Simulation summary

[DFT-HSE06] 4H-SiC, Pt dopant on a Si site (Pt_Si), 4H, hexagonal Si site, charge state +2 (remark: from a small supercell, whose images affect the defect strongly): Pt self-force constant along the softest principal axis = 20.4 eV/Å², middle eigenvalue of the on-site force-constant matrix of Pt = 20.5 eV/Å², largest eigenvalue of the on-site force-constant matrix of Pt = 20.5 eV/Å²